pyrochlore Cd2O7Sb2; evGW0; calculated band gap: 3.03 eV
Cu2GaSc3(11-21) slab (P-3m1); r2SCAN meta-GGA; surface energy per unit area: 1.55 J/m²